formula, symmetry, theory, result
Zn4MgSe5, "I-4m2, No. 119", HSE06, electron effective mass 0.15 m0
SrBaLi2As2, "P-3m1, No. 164", PBEsol, direction-averaged hole mass mh (harmonic mean) 0.187 m0; modulus of rigidity (Hill average) 31.59 GPa; E_Hill 75.34 GPa; stiffness matrix element C11 90.48 GPa; stiffness matrix element C12 17.02 GPa